Calculated properties

crystal & space group & case & functional & remark & binding energy E$_{b}$ between the vacancy and the H interstitial (zero-point vibrations omitted, positive if binding is favourable) [eV] & vacancy trap binding energy for the hydrogen interstitial (attraction positive, r2SCAN ZPVE included) [eV] \\
\hline
NiAl (nickel monoaluminide) & No. 221 & H bound to the Al vacancy, H with 2 Ni and 2 Al neighbors, one Ni having left its site to become an antisite on the Al sublattice & PBEsol on rescaled r2SCAN geometries & not checked against measurements; the lone vacancy reconstructs, with one Ni atom moved from its own site to a site of Al & 0.64 & 0.63 \\
ZrN (zirconium nitride) & No. 225 & H bound to the Zr vacancy, H coordinated by 1 N & r2SCAN+rVV10 on rescaled r2SCAN geometries & not checked against measurements & 0.65 & 0.63 \\